First-principles data

At the r²SCAN level, a (013) slab of technetium nickel boride (TcNi2B2) in No. 59 (non-spin-polarized) shows a surface energy γ of 2.57 J m⁻².

At the r²SCAN level, the (100) surface of rock-salt ScAs in Fm-3m shows a surface energy γ of 0.74 J m⁻².

At the r²SCAN level, the (100) surface of Zn2Co3IrS8 in P-43m (no spin) shows a surface energy γ of 0.95 J m⁻².

At the r²SCAN level, a (10-10) slab of C14 WFe2 shows a surface energy γ of 2.95 J m⁻².

According to r²SCAN, a (0001) slab of WAlCN in No. 186 (remark: may be polar) has a surface energy γ of 2.94 J m⁻².

At the r²SCAN level, a (11-20) slab of SrNiPd4 intermetallic in No. 187 shows a surface energy γ of 1.39 J m⁻².

According to r²SCAN, a (110) slab of lutetium cobalt carbide (LuCoC) in No. 14 (non-spin-polarized) has a surface energy γ of 1.66 J m⁻².

At the r²SCAN level, a (10-10) slab of wurtzite aluminum arsenide shows a surface energy γ of 0.76 J m⁻².

According to r²SCAN, the (100) surface of La4SbO4I in C2/m has a surface energy γ of 0.63 J m⁻².

According to r2SCAN+rVV10, a (100) slab of perovskite barium zirconium sulfide in No. 62 has a surface energy γ of 0.73 J m⁻².

At the r²SCAN level, a (001) slab of lanthanum manganese nitride (La3Mn2N6) in No. 139 shows a surface energy γ of 0.85 J m⁻².

According to r²SCAN, a (001) slab of manganese palladium boride (Mn2Pd2B) in No. 123 has a surface energy γ of 1.13 J m⁻².

At the r²SCAN level, a (10-10) slab of silver chromium disulfide in No. 186 (differently terminated) (remark: may be polar) shows a surface energy γ of 0.94 J m⁻².

According to r²SCAN, a (10-14) slab of ordered Hf0.25Ti0.75 in No. 166 has a surface energy γ of 1.79 J m⁻².

According to r2SCAN+rVV10, a (100) slab of Sn3Sb2Se3 in No. 221 has a surface energy γ of 0.34 J m⁻².

At the r²SCAN level, a (111) slab of francium cesium scandium fluoride (Fr2CsScF6) in No. 225 shows a surface energy γ of 0.23 J m⁻².

At the PBEsol level, the (32-51) surface of TiMo6Mn in R-3m shows a surface energy γ of 3.22 J m⁻².

According to r²SCAN, a (101) slab of iron distannide in No. 140 has a surface energy γ of 0.75 J m⁻².

According to r²SCAN, the (312) surface of Mo2Si in I4/mcm has a surface energy γ of 2.56 J m⁻².

According to r2SCAN+rVV10, the (011) surface of LiGaBr4 in P21/c has a surface energy γ of 0.12 J m⁻².

According to r2SCAN+rVV10, the (0001) surface of Ca2TeBr2 in P-3m1 has a surface energy γ of 0.09 J m⁻².

At the r2SCAN+D4 level, a (10-10) slab of TiHg2 intermetallic in No. 191 shows a surface energy γ of 0.88 J m⁻².

According to r²SCAN, a (001) slab of Nb8Mn12Be3Al intermetallic in No. 10 has a surface energy γ of 2.33 J m⁻².

At the r²SCAN level, a (230) slab of β-lithium phosphate shows a surface energy γ of 0.59 J m⁻².

At the r²SCAN level, the (110) surface of Ba4Be4Si19 in I-43m (remark: may be polar) shows a surface energy γ of 1.13 J m⁻².

At the r²SCAN level, a (110) slab of magnesium copper arsenide (Mg5Cu2As4) in No. 115 shows a surface energy γ of 0.64 J m⁻².

According to r²SCAN, the (010) surface of Na3MoN3 in Pc has a surface energy γ of 0.58 J m⁻².

According to r²SCAN, a (11-22) slab of strontium ruthenium oxide (SrRu2O6) in No. 162 has a surface energy γ of 0.90 J m⁻².

According to r²SCAN, a (110) slab of Ta3W intermetallic in No. 223 has a surface energy γ of 2.81 J m⁻².

According to r²SCAN, a (011) slab of ScNb3Mn4Be4 intermetallic in No. 25 has a surface energy γ of 2.15 J m⁻².

According to r²SCAN, a (101) slab of GaTi2SbO8 in No. 14 has a surface energy γ of 1.21 J m⁻².

According to r²SCAN, the (130) surface of Ta3CoB3 in Cmcm has a surface energy γ of 3.36 J m⁻².